Simulation summary

At the rev-vdW-DF2 level, the Rh(110) slab with a single S-for-Rh substitution at 5.2 Å depth (remark: this method missed its lab check on pure metals) shows a substitutional formation energy E_f (μ_S from gaseous H₂S minus H₂, μ_Rh from bulk solid Rh) of 0.82 eV.
At the r2SCAN+rVV10 on rescaled rev-vdW-DF2 geometries level, antisite Si (Mo site, 2.4 Å deep) in Si-terminated Mo₃Si(110) (remark: the same calculation in rev-vdW-DF2 missed its lab check on pure metals) shows a substitution energy of Si for Mo relative to bulk Si and bulk Mo of 1.06 eV and a ΔE_seg (this site minus the equivalent site at 4.1 Å depth) of -0.10 eV.
According to r2SCAN+rVV10 on rescaled rev-vdW-DF2 geometries, the Ir(111) slab with a single Al-for-Ir substitution at 2.2 Å depth (remark: the same calculation in rev-vdW-DF2 missed its lab check on pure metals) has a substitution energy of Al for Ir relative to bulk Al and bulk Ir of -2.06 eV and a ΔE_seg (this site minus the equivalent site at 4.4 Å depth) of -0.61 eV.
According to rev-vdW-DF2, Ru in place of one N atom 2.4 Å below the N-terminated ε-TaN(10-11) surface (Ru relaxes off the site) (remark: this method missed its lab check on pure metals; metastable, as a structure with a displaced host atom lies over 1 eV lower) has a substitution energy (Ru taken from solid Ru, N returned to gaseous NH3 minus 3/2 H2) of 6.34 eV and a ΔE_seg (this site minus the equivalent site at 4.8 Å depth) of -0.61 eV.
At the rev-vdW-DF2 level, I in place of one Rh atom 2.3 Å below the Al/Rh-terminated RhAl(110) surface (remark: this method missed its lab check on pure metals; metastable, as a structure with a displaced host atom lies over 1 eV lower) shows a substitution energy of I for Rh (I referenced to gas-phase HI minus ½ H₂, Rh to solid Rh) of 5.34 eV and a ΔE_seg (this site minus the equivalent site at 4.3 Å depth) of -1.43 eV.
According to RPBE on rescaled rev-vdW-DF2 geometries, sulfur incorporated at one Si lattice site 3.1 Å beneath the Si-terminated (111) surface of TiSi₂ (C54) (axes a < b < c) (remark: the same calculation in rev-vdW-DF2 missed its lab check on pure metals; the clean surface is partly reconstructed) has a substitutional formation energy E_f (μ_S from gaseous H₂S minus H₂, μ_Si from bulk solid Si) of 0.61 eV and a ΔE_seg (this site minus the equivalent site at 4.4 Å depth) of 0.02 eV.
At the RPBE on rescaled rev-vdW-DF2 geometries level, O substituting for one Cu atom in the first layer of the Cu(111) surface (O relaxes off the site) (remark: the same calculation in rev-vdW-DF2 missed its lab check on pure metals) shows a substitutional formation energy E_f (μ_O from gaseous H₂O minus H₂, μ_Cu from bulk solid Cu) of 1.97 eV and a ΔE_seg (this site minus the equivalent site at 4.1 Å depth) of -0.92 eV.
According to BEEF-vdW on rescaled rev-vdW-DF2 geometries, the O_Al defect 2.7 Å beneath the Al-terminated (110) surface of γ-TiAl (indices of the four-atom cell, O relaxes off the site) (remark: the same calculation in rev-vdW-DF2 missed its lab check on pure metals) has a substitutional formation energy E_f (μ_O from gaseous H₂O minus H₂, μ_Al from bulk solid Al) of 0.52 eV and a ΔE_seg (this site minus the equivalent site at 5.5 Å depth) of -0.15 eV.
According to BEEF-vdW on rescaled rev-vdW-DF2 geometries, a single Ta-for-Al substitution 2.1 Å under the mixed Al–Co termination of CoAl(110) (remark: the same calculation in rev-vdW-DF2 missed its lab check on pure metals) has a substitution energy of Ta for Al relative to bulk Ta and bulk Al of 0.36 eV and a ΔE_seg (this site minus the equivalent site at 4.1 Å depth) of -0.39 eV.
At the rev-vdW-DF2 level, B in place of one Co atom in the top plane of the ferromagnetic Co(0001) surface (remark: this method missed its lab check on pure metals) shows a formation energy of substitutional B on the Co site relative to BH₃(g) − 3/2 H₂(g) and ferromagnetic Co(s) of -0.71 eV and a ΔE_seg (this site minus the equivalent site at 4.0 Å depth) of -0.56 eV.
At the BEEF-vdW on rescaled rev-vdW-DF2 geometries level, Cl substituting for one Ru atom 3.9 Å beneath the stepped Ru(101̄5) surface (remark: the same calculation in rev-vdW-DF2 missed its lab check on pure metals) shows a substitution energy of Cl for Ru (Cl referenced to gas-phase HCl minus ½ H₂, Ru to solid Ru) of 4.40 eV.
At the r2SCAN+rVV10 on rescaled rev-vdW-DF2 geometries level, the W(100) slab with a single C-for-W substitution at 4.6 Å depth (C relaxes off the site) (remark: the same calculation in rev-vdW-DF2 missed its lab check on pure metals) shows a formation energy of substitutional C at the W site with respect to CH₄(g) − 2 H₂(g) and W(s) of 4.62 eV.
At the RPBE on rescaled rev-vdW-DF2 geometries level, C substituting for one Al atom in the outermost atomic layer of Al-terminated θ-CuAl₂(001) (C relaxes off the site) (remark: the same calculation in rev-vdW-DF2 missed its lab check on pure metals) shows a formation energy of substitutional C at the Al site with respect to CH₄(g) − 2 H₂(g) and Al(s) of 3.20 eV and a ΔE_seg (this site minus the equivalent site at 4.7 Å depth) of -0.71 eV.
According to RPBE on rescaled rev-vdW-DF2 geometries, Ag substituting for one Ir atom at a depth of 0.8 Å in Si-terminated IrSi(011) (axes b < a < c) (remark: the same calculation in rev-vdW-DF2 missed its lab check on pure metals) has a substitution energy of Ag for Ir relative to bulk Ag and bulk Ir of 0.95 eV and a ΔE_seg (this site minus the equivalent site at 3.5 Å depth) of -0.49 eV.
According to RPBE on rescaled rev-vdW-DF2 geometries, a single Mg-for-Ni substitution 1.7 Å under the mixed Ni–Si termination of NiSi(111) (axes b < a < c, Mg relaxes off the site) (remark: the same calculation in rev-vdW-DF2 missed its lab check on pure metals; a host atom moved far off its site; metastable, as a structure with a displaced host atom lies lower) has an incorporation energy of Mg in place of Ni with respect to crystalline Mg and ferromagnetic crystalline Ni of 1.70 eV and a ΔE_seg (this site minus the equivalent site at 4.0 Å depth) of -0.72 eV.
According to rev-vdW-DF2, O substituting for one Al atom in the first layer of the Al(111) surface (O relaxes off the site) (remark: this method missed its lab check on pure metals; metastable, as the impurity lies lower away from the site) has a substitutional formation energy E_f (μ_O from gaseous H₂O minus H₂, μ_Al from bulk solid Al) of -1.11 eV and a ΔE_seg (this site minus the equivalent site at 4.7 Å depth) of -0.34 eV.
According to BEEF-vdW on rescaled rev-vdW-DF2 geometries, the Mo(100) slab with a single Zn-for-Mo substitution at 4.6 Å depth (remark: the same calculation in rev-vdW-DF2 missed its lab check on pure metals) has a substitution energy of Zn for Mo relative to bulk Zn and bulk Mo of 0.88 eV.
At the rev-vdW-DF2 level, Cl substituting for one Al atom at a depth of 2.8 Å in Al-terminated RuAl(100) (remark: this method missed its lab check on pure metals) shows a substitution energy of Cl for Al (Cl referenced to gas-phase HCl minus ½ H₂, Al to solid Al) of 4.44 eV and a ΔE_seg (this site minus the equivalent site at 5.8 Å depth) of -0.29 eV.
According to BEEF-vdW on rescaled rev-vdW-DF2 geometries, the Ti(0001) slab with a single Br-for-Ti substitution at 4.5 Å depth (remark: the same calculation in rev-vdW-DF2 missed its lab check on pure metals; magnetic, but relaxed without spin) has a substitution energy of Br for Ti (Br referenced to gas-phase HBr minus ½ H₂, Ti to solid Ti) of 1.09 eV.
At the RPBE on rescaled rev-vdW-DF2 geometries level, a tetragonal MoSi₂(112) slab with one atom of its terminating Si plane replaced by F (F relaxes off the site) (remark: the same calculation in rev-vdW-DF2 missed its lab check on pure metals) shows a substitution energy of F for Si (F referenced to gas-phase HF minus ½ H₂, Si to solid Si) of 0.03 eV and a ΔE_seg (this site minus the equivalent site at 4.4 Å depth) of -3.73 eV.
At the BEEF-vdW on rescaled rev-vdW-DF2 geometries level, Ti substituting for one Si atom at a depth of 5.1 Å in Si-terminated PtSi(011) (axes b < a < c) (remark: the same calculation in rev-vdW-DF2 missed its lab check on pure metals) shows a substitution energy of Ti for Si relative to bulk Ti and bulk Si of 0.31 eV.
At the RPBE on rescaled rev-vdW-DF2 geometries level, substitutional Mo on the Si site 3.1 Å below the Ni-terminated δ-Ni₂Si(100) surface (axes b < a < c) (remark: the same calculation in rev-vdW-DF2 missed its lab check on pure metals; the clean slab may be magnetic) shows a substitution energy of Mo for Si relative to bulk Mo and bulk Si of 2.73 eV.
According to rev-vdW-DF2, W substituting for one Si atom at a depth of 4.2 Å in Si-terminated TaSi₂(101̄2) (remark: this method missed its lab check on pure metals) has a substitution energy of W for Si relative to bulk W and bulk Si of 2.33 eV.
At the rev-vdW-DF2 level, I substituting for one Co atom at a depth of 3.8 Å in Si-terminated CoSi₂(111) (remark: this method missed its lab check on pure metals; the thin clean slab is slightly more stable with its upper planes slid) shows a formation energy of substitutional I on the Co site, with μ_I from gas-phase HI − ½ H₂ and μ_Co from ferromagnetic bulk Co of 4.54 eV.